Relaxed structures from a DFT study of interstitial Cr in Zn4SeS3 (P-43m)

They can include metastable forms and reference structures, such as a clean host or a free molecule. Learned potentials proposed many of the starting structures, and made any amorphous part.

A periodic cell (CrS18Se6Zn24, charge +4, atomic moments summing to 1.8 μB), relaxed in r2SCAN:
49
Lattice="-5.4591 -5.4591 5.4591 -5.4591 5.4591 5.4591 -5.4591 0 -10.9182" pbc="T T T"
Zn -6.941 1.405 -6.885
Se -5.449 0.067 -5.509
S -8.241 2.728 -5.499
S -8.109 -2.806 -5.367
Se -10.925 -0.025 -5.446
Zn -9.805 -4.044 -4.065
Zn -6.88 -1.132 -4.056
Zn -9.538 1.397 -4.119
S -2.71 0.017 -2.766
S -10.919 2.743 -2.789
S -11.012 -2.677 -2.713
S -8.242 0.068 -2.692
S -5.455 2.726 -2.713
Zn -12.356 1.38 -1.663
Zn -9.393 -1.558 -1.581
Zn -6.821 1.404 -1.392
Zn -9.762 3.793 -1.161
Zn -6.885 -4.045 -1.149
Zn -3.767 -1.144 -1.146
Se -0.042 -0.01 -0.053
S -8.262 -2.686 0.039
Se -10.958 0.049 0.019
Se -5.49 -0.022 -0.006
S -8.134 2.752 -0.002
Zn -9.537 -4.064 1.447
Zn -12.326 -1.627 1.373
Zn -6.862 -1.403 1.407
Zn -1.421 -1.378 1.367
Cr -12.307 1.381 1.364
Zn -9.275 1.387 1.415
Zn -4.082 1.436 1.353
Zn -6.807 4.076 1.441
S -13.58 0.11 2.628
S -11.034 2.654 2.628
S -5.476 -2.753 2.69
S -2.724 0.024 2.668
S -5.459 2.709 2.719
S -8.155 -0.021 2.762
Zn -4.322 -1.134 3.748
Zn -6.878 -4.016 4.047
Zn -4.105 4.062 4.02
Zn -9.509 -1.398 4.056
Zn -6.824 1.41 4.061
S -8.212 -2.734 5.426
Se -10.905 -0.023 5.456
S -8.164 2.696 5.463
Zn -6.938 -1.392 6.795
Zn -9.541 1.416 6.822
S -8.251 -0.02 8.139

A periodic cell (CrS18Se6Zn24, charge +2, atomic moments summing to 3.4 μB), relaxed in r2SCAN:
49
Lattice="-5.4591 -5.4591 5.4591 -5.4591 5.4591 5.4591 -5.4591 0 -10.9182" pbc="T T T"
S -8.164 -0.003 -8.201
Zn -6.871 1.37 -6.842
S -8.189 -2.732 -5.461
S -8.188 2.77 -5.461
Se -5.458 0.009 -5.449
Zn -9.502 1.368 -4.077
Zn -6.838 -1.379 -4.028
Zn -9.632 -3.862 -3.904
S -10.828 2.815 -2.814
S -5.462 -2.705 -2.711
S -11.007 -2.644 -2.652
S -13.66 0.03 -2.685
S -8.208 -0.004 -2.718
S -2.689 -0.012 -2.707
S -5.378 2.635 -2.629
Zn -12.2 1.599 -1.555
Zn -6.822 -4.022 -1.372
Zn -9.52 -1.385 -1.374
Zn -4.039 -1.398 -1.395
Zn -6.876 1.353 -1.35
Zn -9.503 4.096 -1.376
S -8.209 -2.727 -0.001
Se -16.276 0.021 -0.017
Cr -13.646 -0.011 -0.003
Se -11.017 0.016 0.014
Se -5.46 -0.041 -0.002
S -8.227 2.711 -0.017
Zn -4.04 1.35 1.348
Zn -9.469 -4.097 1.409
Zn -6.876 -1.397 1.398
Zn -1.397 -1.383 1.371
Zn -9.546 1.444 1.443
Zn -6.902 4.062 1.358
Zn -12.181 -1.569 1.587
S -5.536 2.631 2.627
S -5.453 -2.707 2.712
S -13.634 0.027 2.685
S -8.232 -0.012 2.702
Zn -4.198 3.888 3.873
Zn -6.834 -4.016 4.014
Zn -4.077 -1.377 4.027
Zn -6.906 1.358 4.047
Zn -9.473 -1.396 4.102
Se -5.457 0.011 5.448
S -8.149 -2.75 5.475
Se -10.919 -0.014 5.457
S -8.162 2.727 5.458
Zn -6.874 -1.359 6.833
Zn -9.555 1.436 6.829

A periodic cell (CrS18Se6Zn24, atomic moments summing to 3.3 μB), relaxed in r2SCAN with forces of up to 0.22 eV/Å left:
49
Lattice="-5.4591 -5.4591 5.4591 -5.4591 5.4591 5.4591 -5.4591 0 -10.9182" pbc="T T T"
Zn -6.801 -1.287 -9.568
S -8.155 0.056 -8.182
Zn -9.489 -1.329 -6.861
Zn -6.848 1.444 -6.802
Se -10.887 0.058 -5.463
S -8.188 -2.642 -5.419
Se -5.442 0.026 -5.401
S -7.987 2.609 -5.139
Zn -9.524 -4.038 -4.054
Zn -12.283 -1.33 -4.012
Zn -6.863 -1.341 -4.004
Zn -9.54 1.394 -3.955
S -13.443 0.343 -2.87
S -10.913 -2.711 -2.704
S -5.46 -2.707 -2.719
S -2.702 0.053 -2.696
S -10.844 2.887 -2.749
S -8.216 -0.016 -2.645
S -5.396 2.701 -2.57
Zn -4.04 -1.379 -1.445
Zn -12.229 1.671 -1.404
Zn -9.501 4.167 -1.38
Zn -6.837 -3.988 -1.332
Zn -9.546 -1.402 -1.34
Zn -6.887 1.388 -1.338
Cr -13.6 -0.775 -0.796
Se -16.233 -0.034 -0.081
Se -5.476 -0.071 -0.035
Se -10.991 0.025 0.02
S -8.269 2.743 -0.037
S -8.207 -2.703 0.059
Zn -4.052 1.319 1.321
Zn -6.983 4.125 1.331
Zn -6.885 -1.367 1.445
Zn -9.547 1.419 1.42
Zn -9.517 -4.035 1.457
Zn -12.218 -1.4 1.652
S -5.868 2.405 2.418
S -5.471 -2.655 2.778
S -8.295 -0.049 2.757
S -13.607 0.086 2.792
Zn -4.256 3.463 3.458
Zn -6.789 -4.043 4.131
Zn -7.004 1.32 4.131
Zn -9.516 -1.401 4.191
S -8.177 2.82 5.445
S -8.146 -2.714 5.536
Se -10.913 0.055 5.535
Zn -9.538 1.564 6.865

A periodic cell (CrS18Se6Zn24, charge -2, atomic moments summing to 3.3 μB), relaxed in r2SCAN with forces of up to 0.22 eV/Å left:
49
Lattice="-5.4591 -5.4591 5.4591 -5.4591 5.4591 5.4591 -5.4591 0 -10.9182" pbc="T T T"
Zn -6.792 1.185 -6.954
S -8.302 2.348 -5.721
Se -5.386 -0.187 -5.587
S -8.23 -2.692 -5.498
Zn -9.825 -3.881 -4.17
Zn -4.069 1.238 -4.188
Zn -6.871 -1.307 -4.132
Zn -9.584 1.352 -4.08
Zn -7.328 3.395 -3.826
S -11.152 -2.615 -2.756
S -2.719 -0.071 -2.785
S -5.326 2.571 -2.804
S -10.984 2.749 -2.843
S -8.235 -0.063 -2.743
S -8.645 -4.774 -2.369
Zn -8.901 3.76 -2.092
Zn -9.512 -1.559 -1.481
Zn -12.314 1.436 -1.519
Zn -6.9 1.435 -1.475
Zn -4.069 -1.409 -1.44
Zn -6.841 -3.901 -1.273
Zn -14.055 -0.778 -0.404
Se -10.752 0.078 -0.158
Se -5.49 -0.021 -0.058
Se -0.075 -0.018 -0.075
S -8.149 2.747 -0.011
S -8.204 -2.641 0.12
Cr -12.634 0.59 1.288
Zn -9.443 1.432 1.342
Zn -6.877 -1.306 1.439
Zn -4.166 1.409 1.411
Zn -6.8 3.954 1.42
S -2.789 -0.083 2.607
S -5.52 -2.726 2.706
S -10.948 2.713 2.665
S -8.223 0.031 2.752
S -5.43 2.744 2.753
Zn -6.933 -4.077 4.013
Zn -9.569 -1.434 3.978
Zn -4.118 -1.368 4.007
Zn -6.814 1.438 3.991
S -8.277 -2.758 5.415
Se -5.567 -0.067 5.439
Se -10.956 -0.025 5.41
S -8.252 2.675 5.394
Zn -7.082 -1.337 6.831
Zn -9.584 1.39 6.84
Zn -6.921 4.02 6.75
S -8.289 0.05 8.206

A periodic cell (CrS18Se6Zn24, charge -4, atomic moments summing to 3.3 μB), relaxed in r2SCAN with forces of up to 0.17 eV/Å left:
49
Lattice="-5.4591 -5.4591 5.4591 -5.4591 5.4591 5.4591 -5.4591 0 -10.9182" pbc="T T T"
Zn -6.838 1.439 -6.902
S -8.846 -3.353 -6.361
Se -5.274 0.218 -5.509
S -8.248 2.661 -5.542
Se -10.921 -0.002 -5.39
Zn -6.604 -1.481 -4.304
Zn -9.428 -3.977 -4.205
Zn -9.508 1.453 -3.969
Zn -12.32 4.002 -3.9
S -11.011 -2.775 -2.837
S -8.036 0.122 -2.835
S -2.717 0.033 -2.66
Zn -8.56 -2.197 -2.65
S -10.936 2.704 -2.616
Zn -6.889 1.45 -1.398
Zn -9.495 4.039 -1.363
Zn -3.912 -1.34 -1.17
Zn -7.165 -3.719 -1.087
Zn -12.077 2.28 -0.551
Se -5.491 0.044 0.047
Se -10.939 0.059 -0.048
S -8.169 2.715 0.054
S -8.484 -2.387 0.225
Zn -12.254 -1.484 1.236
Zn -7.003 -1.265 1.442
Zn -9.511 1.336 1.423
Zn -4.087 1.428 1.439
Zn -9.473 -3.951 1.523
Zn -6.903 4.068 1.451
Cr -12.28 1.521 2.005
S -13.776 -0.337 2.485
S -5.675 -2.652 2.62
S -10.943 -2.679 2.793
S -2.784 0.014 2.759
S -5.546 2.692 2.775
S -10.496 2.923 2.773
S -8.219 0.066 2.897
Zn -4.197 -1.365 4.004
Zn -4.099 4.072 4.046
Zn -6.821 -4.047 4.075
Zn -9.645 -1.309 4.13
Zn -6.886 1.423 4.214
S -8.289 -2.768 5.387
Se -11.066 0.084 5.517
Se -5.596 5.345 5.492
S -8.208 2.674 5.671
Zn -6.94 -1.505 6.81
Zn -9.593 1.315 7.057
S -8.244 -0.208 8.084

A periodic cell (CrS18Se6Zn24, charge +6), relaxed in r2SCAN with forces of up to 0.15 eV/Å left:
49
Lattice="-5.4591 -5.4591 5.4591 -5.4591 5.4591 5.4591 -5.4591 0 -10.9182" pbc="T T T"
Zn -6.944 1.399 -6.859
Se -5.431 0.068 -5.488
S -8.252 2.729 -5.488
Se -10.913 -0.038 -5.426
S -8.065 -2.843 -5.324
Zn -9.543 1.392 -4.106
Zn -9.871 -4.014 -4.039
Zn -6.885 -1.074 -4.036
Zn -4.066 1.382 -3.966
S -10.898 2.75 -2.76
S -11.023 -2.654 -2.671
S -2.693 0.014 -2.744
S -8.249 0.078 -2.662
S -5.438 2.728 -2.672
Zn -12.376 1.391 -1.739
Zn -9.353 -1.587 -1.593
Zn -6.811 1.401 -1.367
Zn -3.717 -1.112 -1.096
Zn -9.787 3.756 -1.094
Zn -6.891 -4.005 -1.043
Se -5.476 -0.025 0.003
S -8.125 2.755 0.017
S -8.286 -2.659 0.085
Se -11.015 0.088 0.092
Zn -12.336 -1.723 1.412
Zn -6.849 -1.383 1.426
Zn -1.416 -1.371 1.405
Cr -12.294 1.386 1.375
Zn -4.07 1.444 1.377
Zn -9.181 1.389 1.459
Zn -6.804 4.08 1.472
S -13.521 0.165 2.599
S -11.064 2.608 2.617
S -5.483 -2.758 2.692
S -2.72 0.023 2.697
S -5.454 2.709 2.73
S -8.14 -0.032 2.81
Zn -4.362 -1.113 3.72
Zn -4.111 4.053 4.029
Zn -6.872 -4.003 4.058
Zn -9.49 -1.4 4.091
Zn -6.805 1.425 4.092
S -8.205 -2.742 5.442
Se -5.485 5.447 5.426
Se -10.898 -0.021 5.47
S -8.138 2.708 5.486
Zn -6.947 -1.392 6.799
Zn -9.536 1.45 6.825
S -8.275 -0.031 8.143

A periodic cell (CrS18Se6Zn24, charge +6, atomic moments summing to 3.4 μB), relaxed in r2SCAN:
49
Lattice="-5.4591 -5.4591 5.4591 -5.4591 5.4591 5.4591 -5.4591 0 -10.9182" pbc="T T T"
S -8.173 -0.016 -8.147
Zn -6.9 1.446 -6.836
S -8.185 -2.888 -5.461
Se -5.49 -0.006 -5.481
S -8.189 2.91 -5.462
Se -10.891 -0.009 -5.439
Zn -9.479 1.446 -4.083
Zn -6.84 -1.433 -4.047
Zn -12.337 -1.349 -4.035
Zn -9.707 -3.885 -3.868
S -8.203 -0.013 -2.776
S -10.815 2.847 -2.843
S -5.431 -2.697 -2.714
S -2.687 -0.015 -2.722
S -11.013 -2.623 -2.624
S -13.683 0.026 -2.575
S -5.353 2.596 -2.611
Zn -12.118 1.59 -1.59
Zn -6.813 -4.017 -1.413
Zn -9.511 -1.357 -1.401
Zn -3.992 -1.43 -1.393
Zn -6.907 1.344 -1.373
Zn -9.496 4.121 -1.419
S -8.226 2.727 -0.054
S -8.218 -2.743 -0.044
Se -5.456 -0.061 -0.003
Se -16.296 0.037 -0.029
Cr -13.646 0.018 -0.011
Se -10.996 0.036 0.021
Zn -9.474 -4.104 1.388
Zn -6.936 -1.431 1.397
Zn -1.413 -1.357 1.396
Zn -4.017 1.344 1.377
Zn -9.513 1.461 1.435
Zn -6.906 4.038 1.351
Zn -12.091 -1.572 1.582
S -13.604 0.027 2.574
S -5.565 2.597 2.607
S -5.479 -2.687 2.709
S -8.226 -0.016 2.719
Zn -4.286 3.884 3.875
Zn -6.863 -3.992 4.02
Zn -9.473 -1.422 4.108
Zn -4.074 -1.43 4.057
Zn -6.905 1.357 4.078
S -8.148 -2.735 5.506
Se -10.913 -0.001 5.457
S -8.159 2.716 5.497
Zn -9.561 1.443 6.878

A periodic cell (CrS18Se6Zn24, charge -3, atomic moments summing to 2.7 μB), relaxed in r2SCAN with forces of up to 0.24 eV/Å left:
49
Lattice="-5.4591 -5.4591 5.4591 -5.4591 5.4591 5.4591 -5.4591 0 -10.9182" pbc="T T T"
Zn -6.844 1.196 -6.909
S -8.324 2.396 -5.701
Se -5.386 -0.18 -5.601
S -8.251 -2.693 -5.443
Zn -4.073 1.225 -4.179
Zn -9.837 -3.865 -4.104
Zn -6.85 -1.326 -4.145
Zn -9.484 1.482 -3.936
S -8.223 -0.129 -2.753
S -2.714 -0.056 -2.758
S -5.285 2.587 -2.802
S -11.134 2.695 -2.782
S -11.162 -2.623 -2.706
Zn -8.927 3.559 -2.091
Zn -7.093 1.636 -1.644
Zn -12.446 1.272 -1.49
Zn -9.512 -1.564 -1.446
Zn -4.121 -1.369 -1.43
Zn -6.888 -3.948 -1.327
Zn -13.991 -0.74 -0.461
Se -10.643 0.144 -0.18
Se -5.565 0.054 -0.117
S -8.192 -2.688 0.11
S -8.147 2.783 0.123
Cr -12.637 0.65 1.158
Zn -6.845 -1.317 1.396
Zn -9.409 1.417 1.419
Zn -4.204 1.39 1.395
Zn -6.764 3.984 1.472
Zn -12.685 -1.839 1.62
S -2.809 -0.079 2.607
S -5.5 -2.736 2.693
S -10.954 2.694 2.679
S -8.176 -0.013 2.781
S -5.413 2.737 2.781
S -14.066 0.536 3.011
Zn -6.9 -4.089 4.022
Zn -9.54 -1.461 4.001
Zn -4.116 -1.374 4.026
Zn -6.782 1.411 4.019
S -8.253 -2.794 5.42
Se -10.97 -0.033 5.377
S -8.26 2.705 5.352
Se -5.502 5.441 5.412
Se -5.494 -0.032 5.488
Zn -7.027 -1.354 6.779
Zn -9.591 1.408 6.764
Zn -6.93 4.022 6.753
S -8.361 -0.023 8.057

A periodic cell (CrS18Se6Zn24, charge -3, atomic moments summing to 3.9 μB), relaxed in r2SCAN with forces of up to 0.16 eV/Å left:
49
Lattice="-5.4591 -5.4591 5.4591 -5.4591 5.4591 5.4591 -5.4591 0 -10.9182" pbc="T T T"
Zn -6.803 1.158 -6.945
S -8.411 2.2 -5.747
S -8.256 -2.668 -5.466
Se -5.42 -0.189 -5.544
Zn -9.807 -3.914 -4.15
Zn -4.028 1.258 -4.235
Zn -6.896 -1.299 -4.087
Zn -9.651 1.271 -4.038
Zn -7.41 3.242 -3.896
S -5.397 -2.623 -2.779
S -2.664 -0.004 -2.807
S -11.019 2.705 -2.8
S -11.171 -2.612 -2.726
S -8.272 -0.084 -2.695
S -8.781 -4.834 -2.299
Zn -8.903 3.728 -2.128
Zn -6.795 -3.972 -1.475
Zn -6.929 1.498 -1.539
Zn -9.563 -1.538 -1.394
Zn -4.023 -1.311 -1.449
Zn -12.361 1.386 -1.401
Zn -14.022 -0.828 -0.356
Se -5.504 0.031 -0.084
Se -0.09 -0.002 -0.084
Se -10.698 0.151 -0.071
S -8.129 -2.682 0.045
S -8.094 2.822 -0.016
Zn -6.865 -1.317 1.392
Zn -4.17 1.414 1.395
Zn -9.393 1.539 1.358
Zn -6.738 4.018 1.41
Cr -12.638 0.357 1.472
S -10.771 -2.87 2.593
S -2.79 -0.093 2.576
S -5.493 -2.7 2.682
S -8.2 0.044 2.715
S -5.422 2.752 2.748
Zn -9.572 -1.415 3.931
Zn -6.907 -4.023 4.017
Zn -4.102 -1.351 4.018
Zn -6.813 1.443 3.983
S -8.294 -2.736 5.402
Se -5.62 -0.099 5.437
Se -10.917 0.012 5.372
S -8.234 2.713 5.366
Zn -9.548 1.415 6.807
Zn -6.886 4.01 6.754
Zn -7.117 -1.342 6.866
S -8.316 0.065 8.207

A periodic cell (CrS18Se6Zn24, charge -1, atomic moments summing to 4 μB), relaxed in r2SCAN:
49
Lattice="-5.4591 -5.4591 5.4591 -5.4591 5.4591 5.4591 -5.4591 0 -10.9182" pbc="T T T"
Zn -6.83 -1.353 -9.539
Zn -6.936 1.525 -6.934
Zn -9.568 -1.332 -6.786
Se -5.508 0.068 -5.453
S -8.189 -2.621 -5.378
Se -11.02 -0.068 -5.328
S -8.121 2.648 -5.208
Zn -9.523 -4.049 -4.054
Zn -6.857 -1.314 -3.993
Zn -9.591 1.358 -3.992
Zn -12.556 -1.57 -3.763
S -2.73 0.022 -2.756
S -13.502 0.453 -2.793
S -10.786 -2.723 -2.673
S -5.461 -2.7 -2.722
S -10.809 2.886 -2.727
S -8.207 0.02 -2.647
S -5.423 2.716 -2.645
Zn -4.044 -1.369 -1.441
Zn -6.89 1.432 -1.358
Zn -12.237 1.728 -1.384
Zn -6.822 -4 -1.329
Zn -9.505 -1.378 -1.323
Zn -9.488 4.189 -1.35
Cr -13.864 -0.525 -0.61
Se -16.34 0.002 -0.03
Se -10.981 0.045 0.01
Se -5.495 -0.037 -0.039
S -8.23 2.768 0
S -8.181 -2.701 0.065
Zn -4.051 1.333 1.32
Zn -9.535 -4.048 1.406
Zn -9.54 1.422 1.41
Zn -6.88 4.07 1.401
Zn -6.892 -1.34 1.451
Zn -12.257 -1.41 1.565
S -5.68 2.545 2.628
S -2.749 -0.055 2.737
S -5.491 -2.641 2.756
S -8.265 0.004 2.755
S -13.585 0.073 2.788
Zn -3.496 3.135 3.146
Zn -6.804 -4.076 4.034
Zn -9.514 -1.395 4.127
Zn -6.903 1.325 4.148
S -8.175 -2.79 5.367
S -8.179 2.81 5.411
Se -10.888 0.042 5.529
Zn -9.534 1.598 6.862

A periodic cell (CrS18Se6Zn24, charge +1, atomic moments summing to 4.1 μB), relaxed in r2SCAN:
49
Lattice="-5.4591 -5.4591 5.4591 -5.4591 5.4591 5.4591 -5.4591 0 -10.9182" pbc="T T T"
Zn -6.878 1.38 -6.848
S -8.188 -2.723 -5.461
Se -10.922 0.008 -5.452
Se -5.453 0.006 -5.469
S -8.188 2.744 -5.461
Zn -6.833 -1.394 -4.06
Zn -9.495 1.379 -4.073
Zn -9.65 -3.927 -3.946
S -10.862 2.803 -2.807
S -10.971 -2.656 -2.657
S -5.448 -2.721 -2.734
S -13.659 0.02 -2.712
S -8.173 -0.001 -2.739
S -2.72 -0.007 -2.724
S -5.387 2.659 -2.66
Zn -12.182 1.537 -1.511
Zn -6.83 -4.04 -1.399
Zn -9.469 -1.378 -1.378
Zn -4.052 -1.405 -1.404
Zn -6.864 1.367 -1.367
Zn -9.499 4.09 -1.398
S -8.178 -2.736 -0.003
Cr -13.65 -0.002 -0.005
Se -10.894 0.015 0.006
Se -5.458 -0.031 -0.002
S -8.194 2.733 -0.021
Zn -9.482 -4.086 1.382
Zn -6.862 -1.405 1.404
Zn -1.449 -1.378 1.377
Zn -9.501 1.429 1.417
Zn -4.052 1.367 1.365
Zn -6.888 4.079 1.367
Zn -12.168 -1.516 1.523
S -5.468 -2.724 2.733
S -13.632 0.018 2.712
S -8.198 -0.007 2.72
S -2.742 0 2.737
S -5.53 2.658 2.657
Zn -4.21 3.94 3.934
Zn -6.877 -4.031 4.042
Zn -9.487 -1.381 4.091
Zn -4.084 -1.393 4.059
Zn -6.894 1.371 4.074
Se -5.481 -5.444 5.451
S -8.18 -2.726 5.479
Se -10.917 0.001 5.458
S -8.196 2.721 5.46
Zn -6.877 -1.367 6.856
Zn -9.544 1.418 6.859

A periodic cell (CrS18Se6Zn24, charge +3, atomic moments summing to 2.7 μB), relaxed in r2SCAN with forces of up to 0.13 eV/Å left:
49
Lattice="-5.4591 -5.4591 5.4591 -5.4591 5.4591 5.4591 -5.4591 0 -10.9182" pbc="T T T"
S -8.185 -0.004 -8.16
Zn -6.883 1.402 -6.84
S -8.187 -2.885 -5.462
Se -5.476 0.002 -5.472
S -8.187 2.911 -5.461
Se -10.902 0.004 -5.449
Zn -9.493 1.399 -4.079
Zn -6.824 -1.418 -4.033
Zn -9.701 -3.889 -3.891
S -8.191 -0.002 -2.757
S -10.825 2.835 -2.837
S -5.436 -2.705 -2.722
S -2.687 -0.018 -2.699
S -11.005 -2.629 -2.628
S -13.686 0.025 -2.566
S -5.353 2.614 -2.628
Zn -12.129 1.576 -1.573
Zn -6.797 -4.002 -1.392
Zn -9.479 -1.382 -1.39
Zn -4.031 -1.399 -1.381
Zn -6.869 1.347 -1.363
Zn -9.498 4.107 -1.414
S -8.221 2.729 -0.051
S -8.209 -2.748 -0.018
Se -16.296 0.026 -0.011
Cr -13.646 0.002 -0.007
Se -10.998 0.026 0.006
Se -5.458 -0.04 0
Zn -9.465 -4.123 1.399
Zn -6.886 -1.399 1.381
Zn -1.438 -1.378 1.39
Zn -4.045 1.346 1.363
Zn -9.506 1.465 1.436
Zn -6.906 4.064 1.356
Zn -12.092 -1.56 1.576
S -13.606 0.025 2.565
S -5.564 2.615 2.624
S -5.48 -2.705 2.721
S -8.229 -0.018 2.698
Zn -4.288 3.897 3.884
Zn -6.869 -3.995 4.023
Zn -4.095 -1.418 4.034
Zn -9.472 -1.396 4.101
Zn -6.911 1.34 4.059
S -8.156 -2.729 5.506
Se -10.918 -0.011 5.458
S -8.165 2.714 5.477
Zn -9.578 1.459 6.849
Zn -6.876 -1.355 6.872

A periodic cell (CrS18Se6Zn24, charge +5, atomic moments summing to 1.1 μB), relaxed in r2SCAN with forces of up to 0.15 eV/Å left:
49
Lattice="-5.4591 -5.4591 5.4591 -5.4591 5.4591 5.4591 -5.4591 0 -10.9182" pbc="T T T"
Zn -6.935 1.406 -6.885
Se -5.442 0.071 -5.513
S -8.241 2.715 -5.499
S -8.11 -2.802 -5.368
Se -10.927 -0.024 -5.441
Zn -9.799 -4.032 -4.06
Zn -6.874 -1.129 -4.063
Zn -9.533 1.403 -4.107
S -2.702 0.019 -2.775
S -10.924 2.741 -2.782
S -11.016 -2.671 -2.72
S -8.237 0.064 -2.695
S -5.454 2.713 -2.709
Zn -12.364 1.383 -1.663
Zn -9.379 -1.57 -1.603
Zn -6.831 1.408 -1.395
Zn -3.757 -1.132 -1.153
Zn -6.888 -4.021 -1.148
Zn -9.774 3.776 -1.14
S -8.264 -2.675 0.037
Se -10.949 0.039 0.018
Se -5.488 -0.025 -0.004
S -8.133 2.748 0.008
Zn -9.536 -4.058 1.444
Zn -12.326 -1.639 1.378
Zn -6.873 -1.4 1.411
Zn -1.415 -1.376 1.371
Cr -12.306 1.371 1.363
Zn -9.269 1.393 1.431
Zn -4.079 1.438 1.36
Zn -6.808 4.073 1.436
S -13.58 0.108 2.632
S -11.036 2.657 2.626
S -5.481 -2.757 2.672
S -2.725 0.019 2.67
S -5.462 2.705 2.72
S -8.155 -0.025 2.774
Zn -4.345 -1.128 3.732
Zn -6.873 -4.01 4.043
Zn -4.094 4.056 4.027
Zn -9.519 -1.404 4.054
Zn -6.832 1.418 4.063
S -8.21 -2.743 5.423
Se -5.497 5.448 5.404
Se -10.909 -0.022 5.451
S -8.161 2.706 5.468
Zn -6.946 -1.394 6.795
Zn -9.537 1.42 6.815
S -8.255 -0.024 8.137

A periodic cell (CrS18Se6Zn24, charge +5, atomic moments summing to 2.6 μB), relaxed in r2SCAN:
49
Lattice="-5.4591 -5.4591 5.4591 -5.4591 5.4591 5.4591 -5.4591 0 -10.9182" pbc="T T T"
Zn -6.93 1.419 -6.882
Se -5.44 0.078 -5.516
S -8.239 2.717 -5.49
S -8.11 -2.803 -5.372
Zn -9.794 -4.043 -4.066
Zn -6.872 -1.124 -4.067
Zn -9.54 1.402 -4.102
S -2.709 0.015 -2.773
S -10.928 2.746 -2.791
S -11.004 -2.667 -2.72
S -8.239 0.069 -2.7
S -5.46 2.715 -2.716
Zn -12.355 1.378 -1.65
Zn -9.388 -1.547 -1.58
Zn -6.841 1.405 -1.397
Zn -6.886 -4.051 -1.159
Zn -3.783 -1.149 -1.163
Zn -9.765 3.793 -1.16
Se -0.044 -0.012 -0.054
S -8.249 -2.679 0.033
Se -10.961 0.043 0.022
Se -5.482 -0.006 -0.006
S -8.137 2.75 0.004
Zn -9.531 -4.052 1.44
Zn -12.334 -1.621 1.382
Zn -6.865 -1.407 1.414
Zn -1.433 -1.387 1.368
Cr -12.308 1.382 1.363
Zn -9.294 1.386 1.418
Zn -4.076 1.443 1.368
Zn -6.816 4.062 1.442
S -13.587 0.111 2.631
S -11.034 2.654 2.63
S -5.469 -2.754 2.689
S -2.716 0.034 2.667
S -5.45 2.715 2.727
S -8.153 -0.024 2.762
Zn -4.301 -1.147 3.754
Zn -6.878 -4.029 4.041
Zn -9.535 -1.403 4.041
Zn -4.084 4.056 4.05
Zn -6.842 1.406 4.061
S -8.207 -2.727 5.411
Se -10.9 -0.026 5.462
Se -5.46 -0.02 5.46
S -8.172 2.695 5.455
Zn -6.943 -1.399 6.803
Zn -9.538 1.406 6.829
S -8.249 -0.026 8.138

A periodic cell (CrS18Se6Zn24, charge +2, atomic moments summing to 3.4 μB), relaxed in r2SCAN:
49
Lattice="-5.4591 -5.4591 5.4591 -5.4591 5.4591 5.4591 -5.4591 0 -10.9182" pbc="T T T"
S -8.252 0.107 -8.093
Zn -6.768 1.451 -6.869
S -8.185 -2.713 -5.498
Se -5.445 -0.009 -5.497
Cr -10.878 2.765 -5.459
S -8.132 2.771 -5.464
Zn -9.462 -4.052 -4.063
Zn -6.806 -1.433 -4.095
Zn -9.269 1.282 -3.944
S -10.875 2.785 -2.891
S -10.884 -2.701 -2.788
S -8.071 -0.07 -2.663
S -2.779 0.031 -2.704
Zn -14.739 -1.212 -1.497
Zn -12.281 1.471 -1.451
Zn -6.846 -4.047 -1.386
Zn -9.503 -1.421 -1.39
Zn -4.146 -1.325 -1.406
Zn -6.821 1.444 -1.356
Zn -9.454 4.114 -1.438
Se -10.911 0.044 -0.08
S -8.188 -2.74 0.002
S -8.189 2.756 0.001
Se -5.471 0.047 0.078
Zn -9.537 -4.048 1.383
Zn -6.874 -1.419 1.395
Zn -12.242 -1.324 1.403
Zn -9.553 1.435 1.355
Zn -4.094 1.466 1.45
Zn -6.928 4.113 1.441
Zn -1.645 -1.233 1.468
S -10.928 -2.725 2.716
S -8.291 -0.056 2.668
S -13.605 0.032 2.704
S -10.91 2.729 2.737
S -5.492 -2.707 2.785
S -5.489 2.783 2.894
Zn -7.112 1.305 3.974
Zn -6.924 -4.048 4.06
Zn -9.568 -1.421 4.083
Zn -4.078 -1.386 4.074
S -8.198 -2.706 5.494
Se -10.942 -0.015 5.493
Se -5.455 0.115 5.456
S -8.261 2.777 5.461
Se -5.461 5.422 5.453
Zn -6.841 -1.384 6.839
Zn -9.616 1.45 6.855
S -8.118 0.121 8.081

A periodic cell (CrS18Se6Zn24, charge +1, atomic moments summing to 3.9 μB), relaxed in r2SCAN with forces of up to 0.15 eV/Å left:
49
Lattice="-5.4591 -5.4591 5.4591 -5.4591 5.4591 5.4591 -5.4591 0 -10.9182" pbc="T T T"
S -8.14 -0.029 -8.162
Zn -9.482 -1.415 -6.846
Zn -6.826 1.389 -6.843
Zn -9.47 4.043 -6.736
Se -10.864 0.006 -5.459
Se -5.427 -0.011 -5.457
S -8.165 -2.722 -5.437
S -8.138 2.702 -5.427
Zn -9.48 -4.063 -4.052
Zn -12.172 -1.425 -4.053
Zn -6.83 -1.385 -4.049
Zn -9.478 1.39 -4.03
Zn -12.28 4.044 -4.044
S -10.866 -2.753 -2.704
S -13.573 0.037 -2.684
S -8.159 -0.01 -2.716
S -2.72 -0.012 -2.734
S -10.873 2.733 -2.729
S -5.439 2.708 -2.728
Zn -6.919 -3.974 -1.479
Zn -9.487 -1.393 -1.389
Zn -4.04 -1.405 -1.395
Zn -6.841 1.396 -1.398
Zn -9.486 4.06 -1.39
Zn -12.226 1.476 -1.328
S -8.175 -2.726 0.015
Se -16.356 0 0.021
Se -10.892 -0.013 0.011
Se -5.446 -0.014 -0.005
S -8.17 2.71 -0.002
Zn -9.503 -4.066 1.395
Zn -12.284 -1.401 1.418
Zn -6.837 -1.408 1.398
Zn -4.028 1.277 1.428
Zn -9.504 1.397 1.401
Zn -6.898 4.045 1.394
S -5.431 -2.723 2.735
S -13.628 -0.011 2.728
S -8.173 -0.012 2.721
S -10.886 2.736 2.727
S -5.471 2.683 2.779
Zn -6.781 -4.126 3.988
Zn -9.508 -1.413 4.001
Zn -6.909 1.329 4.122
S -8.127 -2.78 5.425
Se -10.946 0.05 5.412
S -8.164 2.739 5.467
Cr -9.476 -1.417 6.892
Zn -9.493 1.458 6.866
